La2GaAlO6 (R-3) was studied in DFT-HSE06, where its calculated lowest direct bandgap equals 5.96 eV, its calculated electronic band gap Eg with SOC included equals 5.89 eV, its mass density equals 6.92 g cm⁻³ and its energy above the convex hull of competing phases equals 12 meV per atom.
LaTiSbO6 (P312, No. 149) was studied in DD-r2SCANH with spin-orbit coupling, where its minimum direct energy gap less the fundamental gap with the dielectric-dependent hybrid DD-r²SCANH equals 0.14 eV.
a TaIrAl(130) slab (Cmcm, No. 63) was studied in DFT-r2SCAN, where its work function Φ equals 4.68 eV.
Within isotropic Eliashberg theory in r2SCAN, trigonal BaSi2 (spin-orbit: if heavy) is found to have a superconducting Tc within the isotropic approximation to Eliashberg theory of 0.1 K. In experiments on it, the superconducting temperature is 6.8 K (EuGe2 type).
GaSnNbO6 (P-42_1m, No. 113) was studied in DFT-HSE06, where its E_f equals -2.13 eV atom⁻¹.
NbW2C3 (P-6m2, No. 187) was studied in isotropic Eliashberg theory in r2SCAN, where its isotropic Eliashberg Tc (r2SCAN) equals 2.6 K.
Within Boltzmann equation in PET-MAD, on a structure that the potential relaxed and DFT didn't, ZnBe4Se5 (Imm2) (temperature: 300, grain: 20) is found to have an isotropic average of the lattice thermal conductivity κl at 300 K from MLP-based BTE calculations of 29.22 W/mK, a κph at 300 K along the most thermally conductive direction, from the BTE using a machine learning potential (MLP) of 37.50 W/mK, a lattice thermal conductivity along the least conductive direction at 300 K (BTE, machine-learned potential) of 22.03 W/mK, a lattice thermal conductivity anisotropy ratio κ_max/κ_min at 300 K (BTE, machine-learned potential) of 1.70, a mean lattice contribution to the thermal conductivity at 300 K with all elements monoisotopic (Boltzmann equation, machine-learnt potential) of 35.41 W/mK and a mean relative phonon linewidth at 300 K (BTE, machine-learning potential) of 0.39 %.
Within r2SCAN+rVV10, Sn3SbTe2 (Immm) is found to have a width of the spectral range with hyperbolic behavior of 0.13 eV, a CIE 1976 a,b chroma of 3, a color coordinate L* of 89, a CIE a* of 1, a CIELAB yellow-blue coordinate b* of -2 and a lowest principal plasma energy of 4.46 eV.
CdIn (P6_3/mmc, No. 194) was studied in r2SCAN+rVV10, where its ωp,a equals 7.86 eV, its plasma frequency ωp along b equals 7.86 eV, its plasma frequency ωp along c equals 7.42 eV and its highest Drude plasma frequency along any direction equals 7.86 eV.
AlSb (F-43m) (temperature: 300, mass of: Sb, mass: 209.0) was studied in Boltzmann equation in r2SCAN+rVV10, with Sb's mass set to 209, where its relative coherence contribution to the lattice thermal conductivity at 300 K (BTE, r2SCAN, one element's mass changed) equals 0.51 %, its four-phonon scattering fraction for heat-carrying modes at 300 K from the Boltzmann transport equation with r2SCAN and an altered atomic mass for one element equals 20.6 %, its phonon MFP at 50% κL accumulation at 300 K from the r2SCAN BTE with the atomic mass of one element modified equals 314.2 nm, its r2SCAN phonon thermal conductivity in the a direction at 300 K from Boltzmann transport theory with one element's mass artificially altered equals 45.58 W/mK, its b-axis lattice thermal conductivity at 300 K (BTE, r2SCAN) with the atomic mass of one element changed equals 45.58 W/mK and its r²SCAN Boltzmann transport lattice thermal conductivity κ_lat along c at 300 K with an artificial mass for one element equals 45.58 W/mK.
LiNiAl4As2 (R-3m, No. 166) (spin-orbit: if heavy) was studied in phonons alone in r2SCAN, at 300 K, where its phonon-limited electrical resistivity at 300 K equals 23.33 μΩ cm and its electron MFP at 300 K (r²SCAN, incl. SOC correction if any) equals 15.1 nm.
Within PBEsol, with HSE06's band energies, 1T-SnSe2 (P-3m1, No. 164) is found to have a share of electron resistivity from LA and TA phonon scattering (nearest 5%) of 10 %, an electron momentum relaxation time of 18 fs, a best-axis electron mobility from a full-matrix-element calculation of 98 cm²/Vs, an n-type Seebeck coefficient magnitude predicted by that model for 10¹⁸ carriers/cm³ of 470 uV/K, a m*_DOS (electrons, HSE06 bands) of 1.28 m_e and a basal-plane electron mobility of 98 cm²/Vs.